r2SCAN meta-GGA run on wurtzite GaN (P63mc), Zn on Ga's site next to interstitial F, in its lowest form at each charge (remark: not checked against measurements) finished: charge-state -1 relaxation volume, Fermi level pinned to the valence band edge = 11.4 Å3, ΔV_rel (q = -1, E_F = E_C) = 5.7 Å3, biaxial strain coefficient of the formation energy ((001) plane, tensile strain positive) in charge state -1, Fermi energy at the valence-band maximum = -135 meV/%, rate of change of the formation energy with uniaxial-stress tensile strain along [100], q = -1, Fermi energy at the valence band edge, lowest value over orientations = -51 meV/%, max ∂E_form/∂ε for [100] uniaxial stress, tension positive, maximum taken over orientations, charge state q = -1, ε_F = VBM = -43 meV/%
HSE06 ΔSCF on r2SCAN+rVV10 geometries run on α-cristobalite SiO₂(101) with 4.9 Q³ silanols/nm², W atom (in C5O5W; bonded to 5 C, and to O of the surface) of the adsorbed product of the step W(CO)6 → W(CO)5* + CO, adsorption density 0.61 nm⁻² (remark: its lab check passed, but had no case like this; its calibration, in a metal, may not carry over; the product may have lower forms; less sure for a transition metal in a compound) finished: W 4f7/2 BE (vs. E_vac of the adsorbate-free surface, one-point calibration to experiment) = 36.89 eV
r2SCAN+rVV10 run on β-Si₃N₄(101̄0) surface without terminating groups, etch step COF2(g) → COF (on 1 N) + F (on 1 Si) (COF2 breaking its C-F bond), 1.32 nm² surface cell (remark: not checked against measurements) finished: pre-reaction adsorption energy (negative = favorable) = -1.02 eV, ΔE (separated reactants → product) = -2.04 eV
r2SCAN on HSE06 geometries run on α-aluminium oxide (R3̄c, #167), Ga incorporated on the Al sublattice next to Ge incorporated on the Al sublattice (GaAl–GeAl), spin-1/2 center with charge 0 and roughly C3 symmetry (remark: this charge is never the stable one) finished: total spin-up minus spin-down population of the Al atoms = 0.02 electrons, total spin-up minus spin-down population of the Ga atoms = 0.00 electrons, total spin-up minus spin-down population of the Ge atoms = 0.39 electrons, total spin-up minus spin-down population of the O atoms = 0.59 electrons
transition-state theory on rev-vdW-DF2//r2SCAN+rVV10 run on bare (010) face of alpha-phase MoO₃, ligand transfer O* + SOBr2 → O-SOBr* + Br*, which hands Br to a top Mo atom (originally bonded to 6 O), 1.29 nm² surface cell (remark: not checked against measurements; a higher saddle may lie on the way; a lower path may exist; the slab may be too thin) finished: log10 of the gas-surface reaction rate per open site in s⁻¹ at 1 Torr and 150 °C, gas phase as the initial state = -16.6, log10 of the gas-surface reaction rate per open site in s⁻¹ at 1 Torr and 250 °C, gas phase as the initial state = -13.4, log10 of the gas-surface reaction rate per open site in s⁻¹ at 1 Torr and 350 °C, gas phase as the initial state = -11.3, log10 of the unimolecular rate constant in s⁻¹ at 150 °C, adsorbed state to transition state = -7.0, log10 of the unimolecular rate constant in s⁻¹ at 250 °C, adsorbed state to transition state = -3.4, log10 of the unimolecular rate constant in s⁻¹ at 350 °C, adsorbed state to transition state = -0.9
r2SCAN+rVV10 run on hydroxylated monoclinic HfO₂(1̄11) slab carrying 2.3 bridging and 2.3 terminal OH groups per square nanometer, band of the Hf-O stretch of OH bonded to two Hf (mixed with the antisymmetric Hf-O stretch of O bonded to four Hf; antisymmetric Hf-O stretch of O bonded to C and two Hf; one mode per cell) at the reacting site after the step O-H* + Hf(OMe)4 → O-Hf(OMe)3* + MeOH, cell area 1.3 nm² (remark: not checked against measurements; the product may have lower forms; less sure, as it couples to atoms that were held) finished: IR intensity per cell with the field normal to the surface = 12 km/mol
HSE06 on r2SCAN geometries run on amorphous Ga-Zn oxide (Ga:Zn = 1:2), O atom (bonded to 1 Ga and 3 Zn; 3.58 Å from the defect) at an O vacancy (charge +2; the missing O was bonded to 1 Ga and 2 Zn; nearest metals Zn at 2.0 Å, Ga at 2.0 Å, Zn at 2.2 Å, Ga at 3.2 Å and Zn at 3.2 Å) (remark: such values missed their lab check; a learned potential made the glass; includes a lasting rearrangement of the glass) finished: ¹⁷O quadrupolar coupling constant C_Q = 3.20 MHz
PBEsol on HSE06 geometries run on zinc-blende gallium(III) arsenide (F4̄3m, #216), Ta at an interstitial site (Taᵢ), charge +2, spin 3/2, about Td symmetry, nucleus: Ga with 4 As at 2.45 to 2.46 Å, 8.39 Å from the atom with the most spin, mean of 24 alike (remark: the isotropic part lacks core polarization) finished: ⁶⁹Ga isotropic hyperfine coupling = 2.02 MHz, ⁶⁹Ga anisotropic hyperfine parameter b (A∥ = a + 2b) = 0.14 MHz
rev-vdW-DF2 run on Cl adlayer on the Al-terminated NiAl(100) surface, surface cell area 1.0 nm² finished: Φ(θ = 7.0 nm⁻²) = 5.14 eV, average net Bader charge on each adsorbate at 7.0 nm^-2 = -0.83 e, Φ(θ = 8.0 nm⁻²) = 5.56 eV, average net Bader charge on each adsorbate at 8.0 nm^-2 = -0.80 e, Φ(θ = 9.0 nm⁻²) = 5.76 eV, average net Bader charge on each adsorbate at 9.0 nm^-2 = -0.79 e
PBE0-D3(BJ)/SMD//B3LYP-D4 run on the aqueous reaction HF + Si(OH)3(Ge(SiH3)3) → SiF(OH)3 + GeH(SiH3)3, undissociated molecules at 1 mol/L in pure water, no explicit solvent (remark: checked against only a few measurements; the continuum hydrates HF too weakly) finished: free-energy change ΔG from reactants to products at 25 °C = -116.8 kJ mol⁻¹
r2SCAN meta-GGA run on amorphous oxide with a metal composition of In:Ga:Zn = 4:2:3, Zn atom (bonded to 4 O; to 5 O without the defect; 1.92 Å from the defect) at an O vacancy (charge 0; the missing O was bonded to 1 In, 1 Ga and 1 Zn; nearest metals Ga at 1.7 Å, Zn at 1.9 Å, In at 2.4 Å, Zn at 3.0 Å and Zn at 3.5 Å) (remark: not checked against measurements; a learned potential made the glass; with the core hole its sign may differ) finished: initial-state ΔBE(Zn 1s) vs. the Zn mean in the defect-free film = -0.14 eV, defect-induced initial-state shift in the Zn 1s binding energy of the same atom = 0.60 eV
optB88-vdW//rev-vdW-DF2 run on formation of Ir* and C₂H₄* from Ir(C₂H₄)* on Ir(111) precovered with 5.8 × 10¹⁴ N atoms/cm², surface cell area 1.03 nm² (remark: the same calculation in rev-vdW-DF2 missed its lab check on clean surfaces' barriers; the surface itself rearranges; only an estimate, as no saddle converged) finished: activation barrier relative to the adsorbed reactant = 1.94 eV, reverse activation barrier from the separately adsorbed products = 1.39 eV
transition-state theory with Eckart tunneling on PBE0-D3(BJ)//ωB97X-D3(BJ) run on the gas-phase reaction Hf(CH3O)(MeCp)2(CH3) + cyclo[OSiH2OSiH2OSiH2] → Hf(OSiH2OSiH2OSiH2(cyclo[C(CH3)CHCHCHCH]))(CH3O)(MeCp)(CH3), second reactant: a molecular model of a siloxane ring of three Si; surface modeled: silica (remark: not checked against measurements; a far lower saddle may exist) finished: base-10 logarithm of the limiting high-pressure rate constant k_∞ in cm³ molecule⁻¹ s⁻¹ at 100 °C = -38.3, base-10 logarithm of the limiting high-pressure rate constant k_∞ in cm³ molecule⁻¹ s⁻¹ at 200 °C = -33.6, base-10 logarithm of the limiting high-pressure rate constant k_∞ in cm³ molecule⁻¹ s⁻¹ at 300 °C = -30.5, base-10 logarithm of the limiting high-pressure rate constant k_∞ in cm³ molecule⁻¹ s⁻¹ at 400 °C = -28.3
HSE06 hybrid DFT run on wurtzite zinc(II) oxide, P incorporated on the O sublattice (PO), total magnetization (μB): 1 for q = +6, 0 for q = +5 (remark: it has rearranged away from the named sites; the same atoms are lower as another defect; an unsure charge correction) finished: (6+/5+) charge transition level above the VBM = 0.06 eV, (6+/5+) charge transition level below the CBM = 2.48 eV
RPBE//rev-vdW-DF2 run on atomic I adsorbed on Si-terminated C54-TiSi2(111) precovered with 1.7 C6H6 per nm², surface cell area 1.82 nm² (remark: the same calculation in rev-vdW-DF2 missed its lab check on clean surfaces) finished: adsorption energy, with more negative values meaning stronger binding = -1.94 eV
PBE0-D3(BJ)//ωB97X-D3(BJ) run on reactant complex of the gas-phase ligand exchange Sn(N(CH3)2)4 + AlCl3 → Sn(N(CH3)2)3Cl + Al(N(CH3)2)Cl2, spin singlet (remark: not checked against measurements) finished: H(298 K) − ΣH(free reactants, 298 K) = -187.1 kJ mol⁻¹
r2SCAN on HSE06 geometries run on 4H-silicon carbide, Cl incorporated on the C sublattice next to Ga incorporated on the Si sublattice (ClC–GaSi), 4H polytype, charge -1, spin 1/2, on the hexagonal site of C and the hexagonal site of Si, about C1 symmetry, nucleus: C with 4 Si at 1.84 to 1.89 Å, 1.84 Å from the atom with the most spin finished: net spin within the atom's Voronoi cell = 0.034 electrons
ωB97M-V//r2SCAN+rVV10 run on bare rutile TiO2(110), etch step *OH + *OH → *O + H2O(g) (H2O forming from OH and a neighbouring OH; once the site has reacted with 2 HCl), 1.15 nm² cell (remark: not checked against measurements; a better way to the gas may need less; sensitive to the slab's thickness; the initial surface may have a lower form) finished: overall activation barrier including product desorption (maximum energy increase from any state to a subsequent one) = 2.34 eV
r2SCAN meta-GGA run on Ni₃Al (trinickel aluminide) (Pm3̄m, #221), S bound to the Al vacancy, nearest neighbors of S: 12 Ni (remark: run without spin, though r2SCAN would give the crystal moments) finished: q_Bader(S) = -0.56 e, V_Bader(S) = 13.5 Å3
r2SCAN + transition-state theory run on oxygen vacancy in amorphous In–Ga–Zn–O (In:Ga:Zn = 1:2:1), 171-atom supercell, sample 8 (remark: a learned potential made the glass; not checked against measurements; corrected for the glass's own relaxation) finished: log10 D_0 (cm²/s), q = +2, 100–400 °C = -1.3
BEEF-vdW on rev-vdW-DF2 geometries run on Au(111) (clean surface), ordered monolayer of the alcohol C18H38O (R-OH → RO* + ½ H2, R = octadecyl), 1-molecule cell, 4.58 molecules/nm² (remark: not checked against measurements; without the herringbone reconstruction) finished: energy of reaction per attached molecule starting from the unfunctionalised substrate and the gas (negative if downhill) = 0.04 eV, work function of the bare surface = 5.33 eV
PBEsol on rescaled r2SCAN geometries run on Mo (molybdenum) (Im3̄m, #229), complex of an interstitial C atom and a substitutional P_Mo defect, supercell of 108 sites, d_pair = 1.76 Å, no host neighbors in common, CN(C–Mo) = 5 (remark: not checked against measurements; the interaction reaches far, so further shells and periodic images may matter) finished: pair binding energy (positive when binding is favorable) = 0.885 eV
r2SCAN+rVV10//rev-vdW-DF2 run on the reaction HI* → H* + I* on Si-terminated CoSi2(111) (remark: not checked against measurements) finished: reaction energy with each species adsorbed separately = -1.77 eV
rev-vdW-DF2 on r2SCAN+rVV10 geometries run on methylated silica glass (SiCOH) with equal numbers of methyl groups and Si atoms (simulation cell Si₂₂C₂₂O₃₃H₆₆), reaction Si-O + H2S → Si-SH + H-O of one molecule with one Si-O bond, one typical bond, r = 1.62 Å, θ(Si–O–Si) = 148°, nearest neighbors of attacked Si: 3 O and 1 C, of leaving O: 2 Si (remark: barely checked against measurements; the glass is a bond-switching model; probably about 0.2 eV too low, to judge by coupled cluster on molecules) finished: barrier height ΔE‡ relative to the infinitely separated molecule and glass = 1.66 eV, activation energy E_a from the lowest-energy pre-reaction state at the bond = 2.05 eV
r2SCAN on HSE06 geometries run on baddeleyite (zirconium oxide), Ga incorporated on the Zr sublattice next to Si incorporated on the Zr sublattice (GaZr–SiZr), charge 0, spin 1/2, about C1 symmetry, nucleus: Zr with 7 O at 2.04 to 2.36 Å, 2.16 Å from the atom with the most spin (remark: a lower, rearranged state exists; the isotropic part lacks core polarization; in a test radical the isotropic part was over 25% off the all-electron value) finished: axial hyperfine parameter b of ⁹¹Zr (defined by A∥ = a + 2b) = -0.44 MHz
ωB97X-D3(BJ) run on transition state of the gas-phase abstraction Ir(EtCp)(CO)2 + OH → Ir(cyclo[C(CH2CH2)CHCHCHCH])(CO)2 + H2O, S = 1/2 pathway finished: length of the C-H bond being cleaved = 1.23 Å, Mayer bond order of the scissile carbon–hydrogen bond = 0.66, O-H distance (forming bond) = 1.29 Å, Mayer bond order (MBO) of the O–H bond being formed = 0.41
rev-vdW-DF2 run on adsorbed SiH₃N(CH₃)₂ → adsorbed SiH₂N(CH₃)₂ + adsorbed H on Co/Si-terminated CoSi(100) bearing 2.6 acac ligands per nm², 1.56 nm² cell, acac: acetylacetonate (remark: this method missed its lab check on clean surfaces' barriers; it may split as it lands) finished: activation barrier relative to the adsorbed reactant = 0.16 eV
HSE06 ΔSCF on r2SCAN geometries run on MgO (Fm-3m), B on Mg's site next to F on O's site, charge +2, atom: F with 5 Mg at 2.08 to 2.20 Å, part of the defect (remark: such values missed their lab check, which had only other elements) finished: F 1s binding energy minus that of fluorine substituting for oxygen in charge state +1 = -0.14 eV
HSE06 hybrid DFT run on near-interface Si dangling bond (three N neighbours) with an extra F, Si₃N₄ on GaN(11̄00), in the amorphous Si₃N₄, 5.0 Å away from interface 2 (remark: one site in one model) finished: spin-only total magnetic moment of the supercell, charge state 0 = 0.00 μB, d(F–Si), shortest bond of the F atom, q = 0 = 1.594 Å, Q(F) from IAO analysis, charge state 0 = -0.54 e
rev-vdW-DF2//r2SCAN+rVV10 run on clean p(2×2)-reconstructed Ge(100) surface with asymmetric (buckled) dimers after uptake of 7.8 Cl atoms/nm², 1.28 nm² surface cell (remark: a rebuilt layer, which a real surface needn't reach; r2SCAN+rVV10 missed its lab check on level shifts) finished: ΔE_vac vs. the unmodified surface (referenced to the potential deep in the slab) = 1.41 eV
r2SCAN ΔSCF on r2SCAN+rVV10 geometries run on adsorbate-free Ni (111) facet, N atom (in C6H18N3Ti; bonded to 2 C and Ti; one of 2 alike) of the adsorbed product of the step Ti(NMe2)4 → Ti(NMe2)3* + NMe2*, adsorption density 1.20 nm⁻² (remark: not checked against measurements; the product may have lower forms; the hole is probably overscreened in this small cell) finished: N 1s BE shift vs. N bonded to 2 C and Ti in Ti(NMe2)4(g) (adsorbate-free surface WF added) = -0.03 eV, final-state (screening) part of the N 1s shift (relative to N bonded to 2 C and Ti in gaseous Ti(NMe2)4, after adding the adsorbate-free surface's work function) = -1.86 eV
PBEsol on rescaled r2SCAN geometries run on Cu2Al3 (P-3m1), free-standing 0.99 nm diameter [10-10] nanowire, 38 atoms per repeat, as Al22Cu16 (remark: not checked against measurements; run without spin, though it may be magnetic) finished: energy per atom relative to the bulk crystal at 0 K (excess atoms referenced to Cu metal) = 0.554 eV/atom, surface energy per nominal area at 0 K (excess atoms referenced to Cu metal) = 1.52 J/m2